Calculated properties

DFT-LDA predicts that titanium(I) fluoride (TiF) [Fm-3m] (10 GPa) has a density ρ of 5.362 g/cm^3, a ⟨d<sub>NN</sub>⟩ of 2.180 Å and a d<sub>min</sub>(Ti–any atom) of 2.180 Å.
GGA-PBE gives ordered Ba<sub>0.5</sub>Sr<sub>0.5</sub>TiO<sub>3</sub> [P4/mmm] (P4/mmm site ordering, fraction of unlike pairs = 67%) a density ρ of 5.455 g/cm^3 and a ⟨d<sub>NN</sub>⟩ of 2.157 Å.
GGA-PBE predicts that La2 O6 Sc1 Y1 [P3m1] has a density ρ of 5.744 g/cm^3, a ⟨d<sub>NN</sub>⟩ of 2.264 Å, an a of 3.769 Å, a cell length c of 11.93 Å and a Sc-site bond length averaged over the 4 nearest neighbours of 2.147 Å.
Experiment gives GeTe (R3m) a density of 6.14 g/cm³. GGA-PBEsol gives germanium(II) telluride (GeTe) [F-43m] a density ρ of 4.584 g/cm^3, a ⟨d<sub>NN</sub>⟩ of 2.867 Å, an a of 6.620 Å and a d<sub>min</sub>(Ge–any atom) of 2.867 Å.
GGA-PBEsol predicts that Nb1 O6 Sr2 Zr1 [P4/mmm] has a density ρ of 5.583 g/cm^3, a ⟨d<sub>NN</sub>⟩ of 2.187 Å, an a of 5.763 Å, a cell length c of 4.078 Å and a Nb-site bond length averaged over the 6 nearest neighbours of 2.011 Å.
Measurements on Ba2CaTeO6 (perovskite-type, Fm-3m) find a density of 6.04 g/cm³ (X-ray density). GGA-PBE predicts that Ba2CaTeO6 [I4/m] has a density ρ of 5.843 g/cm^3 and an a of 5.996 Å.
GGA-PBEsol gives P1 Pb1 Sb1 Zn1 [I2<sub>1</sub>2<sub>1</sub>2<sub>1</sub>] a density ρ of 6.417 g/cm^3, a ⟨d<sub>NN</sub>⟩ of 2.506 Å, an a of 5.966 Å, a lattice constant b of 5.982 Å, a cell length c of 12.34 Å and a Pb-site bond length averaged over the 4 nearest neighbours of 2.774 Å.
GGA-PBEsol predicts that Fe2Pt3AuNi2 [Pmm2] has a density ρ of 15.61 g/cm^3, a ⟨d<sub>NN</sub>⟩ of 2.591 Å, an a of 3.731 Å, a lattice constant b of 3.831 Å, a cell length c of 7.524 Å and an Au-site bond length averaged over the 12 nearest neighbours of 2.710 Å.
GGA-PBE predicts that Mg1 Zr3 [Pm-3m] has a density ρ of 5.518 g/cm^3, a ⟨d<sub>NN</sub>⟩ of 3.165 Å, an a of 4.476 Å and a Mg-site bond length averaged over the 12 nearest neighbours of 3.165 Å.
Experiment gives CdI2 (α (C6), P-3m1) a density of 5.67 g/cm³. r2SCAN+D3(BJ) gives CdI2 [P42/nmc] a density ρ of 4.920 g/cm^3, an a of 4.400 Å and a Cd-site bond length averaged over the 4 nearest neighbours of 2.807 Å.
Experiment gives unstrained LiCl (cubic, Fm-3m) a density of 2.07 g/cm³ (298 K). r2SCAN meta-GGA predicts that B1 lithium chloride (uniaxial strain ε = -2% along [111]) has a density ρ of 2.126 g/cm^3 and an avg. transverse strain ε<sub>T</sub> of 0.432 %.
GGA-PBEsol gives C2 Nb1 Si1 [P3m1] a density ρ of 4.962 g/cm^3, a ⟨d<sub>NN</sub>⟩ of 1.957 Å, an a of 3.201 Å, a cell length c of 16.41 Å and a Nb-site bond length averaged over the 4 nearest neighbours of 2.065 Å.